First-principles data

Calculations on a free-standing (100) film of 4 cation layers cut from body-centred tetragonal (P42/mnm) GaN (indexed on a 5.5 × 5.5 × 3.2 Å cell, bare) with r²SCAN+rVV10 (remark: not checked against measurements) yield an average bond length of 3-fold coordinated surface N of 1.85 angstrom, a mean net Bader charge of surface N coordinated to 3 metal atoms of -1.57 e, an average bond length of 4-fold coordinated surface N of 1.95 angstrom and a mean net Bader charge of surface N coordinated to 4 metal atoms of -1.61 e.
With ωB97M-V/SMD//B3LYP-D4, we obtain for the reaction of the H2PO4⁻ anion with WO2(OH)–OWO2OH (model compound for WO3) that cleaves the W–O linkage in water (3 extra explicit H2O, [etchant] = 1 M, incoming ligand coordinates to the metal first) (remark: this method missed its lab check; the metal has fewer neighbors than in many solids, so may react far more easily than its film; the metal may hold too few waters; ωB97M-V's barriers on metals are below measured ones; forms with a further bridge, which can be much lower, were left out) a ΔE‡_elec(gas) contribution to ΔG‡ (25 °C) of 84.3 kJ/mol, a ΔΔG‡_solv (continuum model, 25 °C) of -35.6 kJ/mol, a zero-point energy contribution to the Gibbs free energy of activation at 25 °C of -4.2 kJ/mol, a thermal enthalpy correction to ΔG‡ (excluding ZPE) at 25 °C of 0.5 kJ/mol and a contribution of the entropy of activation to ΔG‡ at 25 °C (−TΔS‡) of -2.7 kJ/mol.
Calculations on the reaction Ru(C6H6)(chd)* + O* → Ru(chd)* + cyclo[CH(O)CHCHCHCHCH]* on Ru(10-15) (chd: 1,3-cyclohexadiene) with RPBE//rev-vdW-DF2 (remark: an earlier saddle may be higher) yield an E_TS − E_IS, with the reactants adsorbed separately as the initial state of 2.13 eV.
Calculations on the intrinsic stacking fault on (111) in GaAs [F-43m] (with 2×10²⁰ free holes per cm³) with LDA on r²SCAN geometries (remark: not checked against measurements) yield a planar fault energy of 50.9 mJ/m².
Calculations on Pd replacing Sc (Pd(Sc)) in scandium trialuminide (Al3Sc) [Pm-3m] with PBEsol on r²SCAN geometries (remark: not checked against measurements) yield a solution energy of Pd relative to bulk Pd and bulk Sc of 1.24 eV.
With rev-vdW-DF2, we obtain for Al(CH3)3Cl adsorbed on the Al-terminated θ-CuAl2(001) surface (remark: this method missed its lab check; some starts fell apart, so it may be short-lived) a formation energy relative to Al(s), CH4(g), HCl(g) and H2(g) of -0.45 eV.
Calculations on an O atom (neighbours Zn at 2.02 Å (which has 4 O), Zn at 2.02 Å (4 O), In at 2.08 Å (5 O), In at 2.10 Å (5 O); 2.67 Å from the defect) at an O vacancy (charge +2; the missing O was bonded to 4 In; nearest metals In at 2.0 Å, In at 2.3 Å, In at 2.4 Å, In at 2.4 Å and Ga at 3.3 Å) in amorphous phase of In-Ga-Zn-O with 3:1:2 cation stoichiometry with HSE06 ΔSCF on r²SCAN geometries (remark: not checked against measurements; a learned potential made the glass; includes a lasting rearrangement of the glass; without the cell's charged background, about 0.2 eV higher per unit of positive charge) yield an O 1s binding energy relative to the average for oxygen in the defect-free film of 0.89 eV.
With hybrid DFT (HSE06), we obtain for the Si self-interstitial (Si(i)) in diamond cubic silicon [Fd-3m] (charge +1, spin 1/2, about C3v symmetry, nucleus: Si with 4 Si at 2.35 to 2.38 Å, 3.06 Å from the atom with the most spin, mean of 3 alike) (remark: this charge is never the stable one; the isotropic part lacks core polarization) a ²⁹Si principal hyperfine coupling constant (smallest in magnitude) of -16.1 MHz, a middle principal silicon-29 HFC value by magnitude of -16.3 MHz and a silicon-29 hyperfine interaction along the principal axis of strongest coupling of -20.9 MHz.
With ωB97M-V//PBE0-D3(BJ), we obtain for the gas-phase reaction [InI3]2 → 2 InI3 an enthalpy of dissociation at 298 K of 97.8 kJ/mol, a free energy change ΔG for the reaction at 298 K, 1 bar of 45 kJ/mol, a free energy change ΔG for the reaction at 500 K, 1 bar of 6 kJ/mol and a free energy change ΔG for the reaction at 700 K, 1 bar of -34 kJ/mol.
With CCSD(T)//ωB97X-D3(BJ), we obtain for the I-loss channel forming CH2⁻ in DEA to gaseous CH2I (remark: not checked against measurements) a thermochemical threshold at 0 K of 2.11 eV.
With LAK on r²SCAN geometries, we obtain for an O atom (bonded to 2 In and 1 Ga; 1.41 Å from the defect) at an O vacancy holding two H (charge +2; as one H on metal and a hydroxyl; the missing O was bonded to 3 In; nearest metals In at 2.0 Å, In at 2.1 Å, In at 2.3 Å, Zn at 3.1 Å and In at 3.2 Å) in amorphous InGaZnO4 (a-InGaZnO4) (remark: such values missed their lab check; a learned potential made the glass) a ¹⁷O NMR quadrupolar coupling parameter C_Q of 2.89 MHz.
Calculations on MoF3 on the Si-terminated (110) surface of Mo5Si3 with RPBE//rev-vdW-DF2 (remark: the same calculation in rev-vdW-DF2 missed its lab check) yield an energy of adsorption (negative = exothermic) of -2.11 eV and a formation energy (reference species: Mo(s), HF(g), H2(g)) of -1.16 eV.
With B2GP-PLYP-D3(BJ)//ωB97X-D3(BJ), we obtain for the gas-phase dissociative ionization e⁻ + AlClBr → AlCl⁺ + Br + 2 e⁻ (remark: not checked against measurements) a thermochemical threshold at 0 K of 11.48 eV.
Calculations on Ru replacing N (Ru(N)) in Ti2CN [I41/amd] (alloy with ordered site occupancies) with DFT (r2SCAN) (remark: not checked against measurements) yield a defect formation energy of dissolved Ru, chemical potentials set by bulk Ru and N2 of 8.37 eV.
With hybrid DFT (HSE06), we obtain for Cu replacing Zn neighboring Li replacing Zn (Cu(Zn)–Li(Zn)) in wurtzite zinc oxide (ground-state configuration in each charge state) (remark: not checked against measurements) a V_rel (q = -1, E_F = VBM) of -3.5 Å3, a charge-state -1 relaxation volume, Fermi level pinned to the conduction band edge of -6.0 Å3, a strain derivative of the defect formation energy, dE_f/dε, for biaxial tension in the (001) plane, q = -1, E_F at the VBM of 25 meV/%, a strain derivative of the defect formation energy for uniaxial stress along [100] (tensile strain positive), charge state -1, E_F at the VBM, minimum over defect orientations of 5 meV/% and a maximum strain derivative of the defect formation energy over orientations, uniaxial tension along [100], charge state -1, Fermi level at the VBM of 8 meV/%.
With rev-vdW-DF2, we obtain for the Langmuir–Hinshelwood step HI* + Cl* → HCl* + I* on the (110) surface of Mo precovered with 8.9 Cl per nm² (in-plane cell area 1.12 nm²) an iodine-hydrogen distance in the activated complex (bond being broken) of 1.99 angstrom, a transition-state H–Cl distance for the bond being formed of 1.49 angstrom, an abs(ν_imag) at the TS, rigid slab of 78 cm^-1, a net charge on the adsorbate at the saddle point (Bader partitioning) of -0.58 e and a ZPE correction to E_a,fwd of -0.03 eV.
Calculations on the removal of one surface atom as SiCl3(g) on H-capped Si0.5Ge0.5(100)-(2×1) (one H per dimer atom) after uptake of 3.3 HCl per nm² (surface area of 1.23 nm² per cell) with HSE06//r²SCAN+rVV10 (remark: not checked against measurements; a rebuilt layer, which a real surface needn't reach; an upper bound; one random arrangement of the alloy) yield an energy required for removal at the least strongly held site found, any ligands being taken from the surface of 2.58 eV.
Calculations on nitrogen substituting for carbon at a (0001) quadruple Shockley-type stacking fault, (4,4) in Zhdanov notation, in silicon carbide (SiC) [P63mc] (4H structure, stacking in Zhdanov notation toward the Si-polar face, net charge +1, ΔE = E(site) − E(bulk h site on the polar fault's lower-energy side)) with PBEsol on rescaled r²SCAN geometries (VASP) (remark: not checked against measurements; uncertain by about 0.01 eV from the potential step across the fault) yield a site energy at 0.9 Å from the fault center toward the cation face (hexagonal stacking) of 0.124 eV, an E_site (cubic stacking, 1.6 Å from the fault midplane toward the anion face) of 0.173 eV and an E_site (cubic stacking, 4.1 Å from the fault midplane toward the anion face) of 0.088 eV.
Calculations on Au on Si's site in Si2ON2 [Cmc21] (with the pure elements as reservoirs) with r²SCAN with HSE06 band edges (remark: not converged with the cell's size; not checked against measurements) yield an E_form (E_F at midgap) of 9.59 eV and a favoured charge state with the Fermi energy at the middle of the band gap of -1 e.
With rev-vdW-DF2, we obtain for an adlayer of atomic H on Si-terminated PtSi(011) (axes b < a < c) (1.58 nm² cell) (remark: not checked against measurements; the surface itself rearranges) an average formation energy per adsorbed species at 15.2 per square nanometre, relative to H2 in the gas phase of -0.08 eV, an average formation energy per adsorbed species at 17.7 per square nanometre, relative to H2 in the gas phase of 0.01 eV, an average formation energy per adsorbed species at 20.3 per square nanometre, relative to H2 in the gas phase of 0.08 eV and an average formation energy per adsorbed species at 23.4 per square nanometre, relative to H2 in the gas phase of 0.18 eV.
With r²SCAN + spin-orbit coupling, we obtain for NbNiAs2 [Pnma] (r²SCAN meta-GGA geometry, axes labelled c, a, b from longest to shortest) a ballistic conductance per unit area across the (001) plane of 0.241 ×10¹⁵ S/m², a ballistic conductance per unit area across the (100) plane of 0.296 ×10¹⁵ S/m², a ballistic conductance per unit area across the (010) plane of 0.321 ×10¹⁵ S/m², a ballistic conductance per unit area across the (110) plane of 0.315 ×10¹⁵ S/m², a ballistic conductance per unit area across the (101) plane of 0.294 ×10¹⁵ S/m² and a ballistic conductance per unit area across the (011) plane of 0.316 ×10¹⁵ S/m².
Calculations on Ti at the Σ9 (221)[1-10] symmetric tilt grain boundary in fcc Cu (substituting on the most compressed Cu site, one solute atom per 0.77 nm²) with DFT (r2SCAN) (remark: this method missed its lab check) yield a dopant or impurity segregation energy, bulk Cu substitutional site as zero (negative if trapped) of 0.00 eV.
Calculations on dissociative ionization of gaseous AsF2 into AsF + F⁺ + 2 e⁻ by electron impact with B2GP-PLYP-D3(BJ)//ωB97X-D3(BJ) (remark: not checked against measurements) yield a thermochemical threshold at 0 K of 21.90 eV.
With r²SCAN ΔSCF on r²SCAN+rVV10 geometries, we obtain for a C atom (in C9H17HfN2; bonded to 3 H and N; one of 4 alike) of the adsorbed product of the step O-H* + HfCp(NMe2)3 → O-Hf(C5H5)(NMe2)2* + HNMe2 on hydroxylated monoclinic HfO2 (-111) facet with 2.3 terminal OH and 2.3 μ-OH groups per nm² (0.76 nm⁻² coverage) (remark: not checked against measurements; the product may have lower forms) a C 1s core-level shift (CLS) from the C site with 3 H and one N as bonded neighbors in gas-phase Hf(C5H5)(NMe2)3 of -0.52 eV, an initial-state C 1s binding-energy shift vs. C bound to 3 H and N in gas-phase CpHf(NMe2)3 of 0.59 eV and a C 1s XPS shift, final-state part (ref. C bonded to 3 H and 1 N in HfCp(NMe2)3 gas) of -1.11 eV.